| crystal | symmetry | system | theory | remark | result |
|---|---|---|---|---|---|
| CaIr2Ge2 | I4/mmm | Fe substituting for Ir, 1 in 10 | r²SCAN+SOC | - | DOS within ~0.4 eV of EF 0.330 states/eV per atom |
| Sc3Pt2 | P-3m1 | (10-10) face, slab thickness = 7.9 Å | DFT-LDA | doubtful: it includes the strain energy of another functional's geometry | specific surface energy 1.91 J/m^2 |
| TiBiAl2O6 | R3 | Ru_{Ti} center, 1 of 4 replaced | GGA-PBEsol | - | DOS within ~0.4 eV of EF 0.299 states/eV per atom; spin polarization ratio near the Fermi energy 71.33 %; net μ_spin per cell 2 μB; maximum spin magnetic moment on a single atom 0.502 μB |
| Sr2Pt3ZnGe4 | C222 | In substituting for Ge (site 3 of 3), 1 in 12 | r²SCAN | - | lattice parameter a 6.292 Å; lattice parameter b 6.236 Å; lattice parameter c 10.24 Å; ⟨d⟩ from the doped site to its 5 NNs 2.802 Å; volumetric strain based on volume per atom 1.683 % |
| RbAu2AsS4 | I222 | (001) face, slab thickness = 8.6 Å | GAM | - | electron affinity (EA) 3.68 eV |
| Sc4FeRh3 | I4/mmm | (100) face, slab thickness = 6.7 Å | GGA-PBEsol | - | E_vac − EF 4.15 eV |
| CoNiAuAgSn4 | Cm | - | HSE | - | E_f -0.03 eV per atom |
| YPdAs | P63mc | - | HSE | - | calculated E_gap 0.00 eV |
| NaCdAs | F-43m | (110) face, slab thickness = 18.4 Å | r²SCAN | - | ionisation energy 3.74 eV |
| SrAgCuSi2 | I-4m2 | Pb_{Si} center, 1 of 10 replaced | r²SCAN | - | energy of substitution 0.45 eV |
| MgHf12In3 | P4/mmm | - | PET-OMAD-S (machine-learned potential) | - | E_f -0.11 eV per atom |
| MgMnCu2S4 | I-42m | - | GGA-PBEsol | - | DOS within ~0.4 eV of EF 0.364 states/eV per atom; spin polarization ratio near the Fermi energy 85.93 %; maximum spin magnetic moment on a single atom 2.926 μB |
| AgNiTe2 | R-3m | Co_{Ag} center, 1 of 7 replaced | r²SCAN | - | energy of substitution 0.94 eV |
| Au4Zn3In | P4/mmm | neutral V_{Zn} center (site 1 of 3), 32 atoms per supercell | r²SCAN | - | avg. 1NN radial relaxation around the defect (+ outward, − inward) -0.048 Å; maximum atomic displacement in the host lattice 0.059 Å |
| Y2WO6 | P42/mnm | Nb_{W} center, 1 of 4 replaced | HSE | doubtful: it includes the strain energy of another functional's geometry | energy of substitution 0.41 eV |
| ordered BiSeCl0.5I0.5 | P3m1 | - | PBEsol+SOC | - | calculated widest DOS gap near the Fermi level EF 0.474 eV; calculated E_LUMO − E_HOMO 0.474 eV |